one Cu adatom on 0.25 ML S/Ru(0001); r2SCAN+rVV10 (remark: the added element's arrangement is assumed); nearest-neighbour distance to Ru at the preferred adsorption site 2.50 Å; height above the topmost atom of the clean surface at the most stable adsorption site 0.34 Å; Bader partial charge at the energetically preferred site 0.27 e; magnitude of the adatom's Hirshfeld magnetic moment (spin only) at the lowest-energy site 0.00 μ_B
glassy InGaZnO4, Zn atom (neighbours O at 1.94, 1.95 and 2.02 Å; H at 1.66 Å; nearest metal Zn at 2.93 Å; 1.66 Å from the defect) at an O vacancy holding two H (charge 0; as two H on metals; the missing O was bonded to 3 In and 1 Zn; nearest metals In at 2.1 Å, In at 2.3 Å, Zn at 2.3 Å, In at 2.4 Å and Zn at 2.9 Å); LAK ΔSCF on r2SCAN geometries (remark: not checked against measurements; a learned potential made the glass; includes a lasting rearrangement of the glass); Zn 2p core-level binding energy shift relative to the Zn average in the defect-free film 0.14 eV
1T-ZrS2 monolayer, free-standing, with one top-side S point vacancy and one Au atom, as adsorbed, bottom-side approach; r2SCAN+rVV10; q_Bader(Au) -0.47 e; minimum Au–S distance 2.45 Å; minimum Au–Zr distance 2.69 Å
4H-polytype SiC, (000-1) surface with bilayer steps, remaining dangling bonds terminated by H, reaction F* + H* → HF(g) (recombinative desorption) at an atom of a step's edge and the lower terrace's nearest (Si-F and C-H), lateral cell area of 2.62 nm²; HSE06-D3(BJ)//r2SCAN+rVV10 (remark: r2SCAN+rVV10 missed its lab check on barriers; a state with two lone dangling bonds may have a lower, spin-polarized form; the saddle may be that of another motion); activation energy E_a 4.77 eV; reverse barrier from the adsorbed products 0.02 eV; max(E_j − E_i) over all states i and later states j of the reaction path, including the desorbed state 5.11 eV
alpha-quartz SiO2, vacancy-assisted diffusion of substitutional N on O sites, path: the lowest for long-range travel along one line, charge -1; DFT-r2SCAN (remark: not checked against measurements); migration barrier 4.63 eV
dissociation step [Ni(HSO4)(H2O)5]⁺ = [Ni(SO4)(H2O)5] + H⁺ (aqueous), ligand, in any protonation state: sulfate; LC-ωPBE-D3(BJ)/SMD//B3LYP-D4 with no outer waters and a literature proton hydration energy (remark: the same calculation in ωB97M-V/SMD missed its lab check; the method's mean absolute error on like measurements is 4.1 log units); acid dissociation constant (pKa) at 25 °C -1.4
hydroxylated m-ZrO2(-111) slab carrying 4.5 bridging OH per nm², reaction C4H9S* + H2O → BuSH + OH* at a full inhibitor layer of butanethiol (bound by BuSH + OH* → C4H9S* + H2O; 3.0 per nm²), slab cell with a surface area of 1.33 nm²; optB88-vdW//r2SCAN+rVV10 (remark: r2SCAN+rVV10 missed its lab check on layers' densities and losses); E_a from the adsorbed state 0.59 eV; saddle-point energy relative to the isolated reactants -0.27 eV; final-state energy with products adsorbed, relative to reactants at infinite separation -0.50 eV; ΔE, separated reactants → separated products 0.68 eV; by-product desorption energy 1.18 eV
monoclinic AlCu in C2/m, (201) facet, outer planes as cut: Cu2/Cu/AlCu/Al at depths of 0.0/0.1/0.7/0.8 Å, axes: 12.1 × 4.1 × 6.9 Å; rev-vdW-DF2 (remark: not checked against measurements); E_surf (at mid-range chemical potentials) 1.92 J m-2; E_surf (Al-poor limit) 1.87 J m-2; E_surf (Al-rich limit) 1.97 J m-2
isolated neutral Ge–Pt atom pair, head-on impact, CM-frame energies, lowest electronic state obtained; scalar-relativistic CCSD(T) (remark: not checked against measurements; lacks spin-orbit coupling, which matters here); distance of closest approach r_0 at E = 1 eV 1.697 Å; distance of closest approach r_0 at E = 3 eV 1.651 Å; distance of closest approach r_0 at E = 10 eV 1.538 Å; distance of closest approach r_0 at E = 30 eV 1.372 Å; distance of closest approach r_0 at E = 100 eV 1.141 Å; distance of closest approach r_0 at E = 300 eV 0.910 Å
scission of surface-bound COH into surface-bound OH and a carbon adatom on the Si termination of CoSi2(111); harmonic transition-state theory on r2SCAN+rVV10//rev-vdW-DF2 (remark: the same calculation in rev-vdW-DF2 missed its lab check on barriers; the surface itself rearranges; a lower minimum than the products' lies just after the saddle); log10 of the reverse rate coefficient in s⁻¹ per surface site at 300 °C, for unit coverages of the reacting species 1.3
rhombohedral TiBaO3, Cu-on-Ti substitution; DD-RSH-CAM (remark: less sure for a partly filled d or f shell; this method missed its lab check); (−2/−1) CTL above the VBM 0.97 eV; (−2/−1) CTL below the CBM 4.33 eV; (−3/−2) CTL above the VBM 4.52 eV; (−3/−2) CTL below the CBM 0.78 eV
a 3-atom Ni cluster on θ-TaN(0001), with a full layer of NH in the places of the next N; DFT-PBEsol (remark: an idealized termination; the same calculation in r2SCAN+rVV10 missed its lab check; reactions weren't searched for, so a lower one may exist); energy of the configuration with broken surface bonds relative to the lowest-energy intact one -0.91 eV
amorphous SiO2 capacitor with TaN(001) electrodes and 4.0 excess O atoms per nm², Ta atom (bonded to 6 N at 2.14 to 2.26 Å; 4.4 Å into the electrode from the electrode's outer plane) in a stack; PBEsol ΔSCF on r2SCAN geometries (remark: atoms' shifts narrowly missed their lab check; one small model of the interface); Ta 4f chemical shift with respect to TaF5 vapour (solid's binding energy from the Fermi level, vapour's from the vacuum level) -11.36 eV; Ta 4f core-level shift (CLS) with respect to the mean line inside the electrode -0.01 eV; Ta 4f XPS shift (initial-state part, referenced to the average peak position inside the electrode) -0.01 eV; Ta 4f final-state shift (screening part only) relative to the electrode-interior mean 0.00 eV
wet-etch step in which aqueous HF cleaves the Ge-H bond of SiGe (modeled as the cluster GeH(SiH3)(OH)-H), explicit solvation by 3 further H2O, 1 mol dm⁻³ etchant, by an associative mechanism; ωB97M-V/C-PCM//B3LYP-D4 (remark: this method missed its lab check); G_rel of the reactant complex (RC) at 25 °C, with the infinitely separated reactants set to zero 19.9 kJ/mol; first transition-state Gibbs energy referenced to infinitely separated reactants (germanium–fluorine bond formation and 4 hydrogen transfers, 25 °C) 68.7 kJ/mol; ΔG of the adduct intermediate with respect to the separate reactants at 25 °C 4.6 kJ/mol; TS2 free energy referenced to the infinitely separated reactants (Ge–H bond rupture and 4-fold H transfer, 25 °C) 132.2 kJ/mol; product-complex free energy at 25 °C, referenced to the free reactants -10.8 kJ/mol
the transition state for diffusion of B into the Si-terminated tetragonal MoSi2(112) surface, 1.2 B atoms/nm², between its most stable site on the surface and that up to 2.15 Å deep; rev-vdW-DF2; largest host-lattice atomic displacement u_max 0.90 Å; strain energy in the host matrix 1.09 eV
beta-Ga2O3 in C2/m, Cu-on-Ga substitution, octahedral Ga site, neutral charge state with 2 unpaired electrons, defect concentration 1×10²⁰ cm⁻³; r2SCAN + T-matrix and Boltzmann transport (remark: this method missed its lab check; leaves out scattering by the defect's spin or reorientation; the longest shear waves are probably too slow); average mass-only phonon-defect scattering rate at 1 THz 0.00063 ns⁻¹
the gas-phase dissociative electron attachment e⁻ + SiCpH3 → SiCpH2 + H⁻; PBE0-D3(BJ)//ωB97X-D3(BJ) (remark: not checked against measurements); 0 K thermochemical limit for the reaction 3.09 eV
pristine (0001) facet of alpha-Al2O3, band of the rock of CH3 bonded to Si (the highest in wavenumber of 3 such; 3 modes per cell) at the reacting site after the step SiMe3(NMe2) → SiMe3* + NMe2*, A_cell = 1.4 nm²; r2SCAN+rVV10 (remark: such values missed their lab check in r2SCAN+rVV10; the product may have lower forms); intensity-weighted band centre (harmonic) 874 1/cm; harmonic frequency with H replaced by D 738 1/cm
gaseous AlH2(OiPr), name: dihydrido(isopropoxo)aluminium; ωB97M-V without VV10//ωB97X-D3(BJ) (remark: not checked against measurements); mean static electronic polarizability ⟨α⟩ 10.6 Å3
gas-phase dissociative ionization e⁻ + GeCl4(PMe3) → GeCl4⁺ + PMe3 + 2 e⁻; r2SCAN-D4//ωB97X-D3(BJ) (remark: not checked against measurements); 0 K thermochemical limit for the reaction 11.56 eV
Ru6 adsorbed on single-layer 1T-HfS2, lowest-energy structure found, unreacted with the surface; r2SCAN+rVV10 (remark: this method missed its lab check; a much lower form may have been missed; a larger cell may hold a lower, longer shape; rests on an intact structure that is metastable against reacting with the surface; the flat form isn't level); dissociation energy into adsorbed 4-atom and 2-atom clusters 0.23 eV
Si(110) with a monolayer of H (one on each outermost Si atom), etch step (*Si)(*SiH)2Si(OH) + H2O(g) + NH3(g) → (*Si)(*SiH)Si(OH)2 + *SiH2 + NH3(g) (H2O breaking the Si-Si chain bond, with NH3 as the proton's relay), 1.25 nm² slab model; r2SCAN+rVV10 (remark: its k-points omit Γ, so the gap may be too wide); vacuum-aligned HOMO level of the starting slab -5.38 eV; slab conduction band minimum (CBM) including surface states, relative to vacuum, before reaction -3.31 eV; E_HOMO of the reacted slab (E_vac = 0, any gas product removed) -5.09 eV
gas-phase EI fragmentation pathway CF3SF5 + e⁻ → [SF5]⁺ + CF3 + 2e⁻, parent molecule: trifluoromethylsulfur pentafluoride; B2GP-PLYP-D3(BJ)//ωB97X-D3(BJ) (remark: not checked against measurements); 0 K thermochemical limit for the reaction 12.32 eV
bare Cu(111) vs. a-SiO2 (4.1 OH/nm²), initial uptake of (cyclopentadienyl)tris(dimethylamido)hafnium after the inhibitor methanethiol (100 Pa; a layer with a one-molecule gap in each cell wherever it stays), precursor pressure of 10 Pa; transition-state theory on optB88-vdW//r2SCAN+rVV10 (no better than guessing on published processes) (remark: r2SCAN+rVV10 missed its lab check on sticking probabilities; first steps on ideal surfaces, not a film's selectivity; one patch of a glass that a learned potential made; the slab has a lower form; this approach missed its lab check on selectivity); log10 of the Cu(111)/SiO2 uptake rate ratio at 150 °C -5.6